Q: What does HSE give for the As_Si–C_i center in 4H-silicon carbide in P6_3mc, hexagonal (most stable geometry for each charge state) (remark: not checked against measurements)?
A: The minimum principal component of the elastic dipole tensor for q = 0 (positive = expansive) is 8.7 eV, the intermediate eigenvalue of the elastic dipole tensor in charge state 0 (positive for lattice expansion) is 12.1 eV and the maximum eigenvalue of the elastic dipole tensor Pij for q = 0 (positive = expansive) is 38.8 eV.

Task: estimate the r²SCAN result for the Mg_Al–Va_Al center in sapphire (alumina) (most stable geometry for each charge state) (remark: the pair may not be bound; the supercell may bias an open shell's anisotropy; not checked against measurements).
Answer: lowest diagonal component of the elastic dipole tensor in its principal axes, for charge state -3 and a Fermi level at the valence band edge (positive if it swells the crystal) 5.8 eV, intermediate principal value of the force dipole tensor (elastic dipole, positive for dilation of the crystal) in the -3 charge state, EF at the valence band top 21.6 eV and largest principal value of the elastic dipole tensor in charge state -3 with the Fermi level at the VBM (positive for lattice expansion) 25.5 eV

Task: estimate the r²SCAN result for the S_P–Zn_Ga center in zinc-blende gallium phosphide in F-43m, cubic (most stable geometry for each charge state) (remark: not checked against measurements).
Answer: minimum principal component of the elastic dipole tensor for q = 0 (positive = expansive) -0.3 eV, intermediate eigenvalue of the elastic dipole tensor in charge state 0 (positive for lattice expansion) 0.0 eV and maximum eigenvalue of the elastic dipole tensor Pij for q = 0 (positive = expansive) 0.0 eV

Q: What does HSE give for Ge on Zr's site next to Mg on Zr's site in monoclinic ZrO2 in P21/c (in its lowest form at each charge) (remark: the pair may not be bound; not checked against measurements)?
A: The lowest diagonal component of the elastic dipole tensor in its principal axes, for charge state -4 and a Fermi level at the valence band edge (positive if it swells the crystal) is 5.1 eV, the intermediate principal value of the force dipole tensor (elastic dipole, positive for dilation of the crystal) in the -4 charge state, EF at the valence band top is 7.9 eV and the largest principal value of the elastic dipole tensor in charge state -4 with the Fermi level at the VBM (positive for lattice expansion) is 27.5 eV.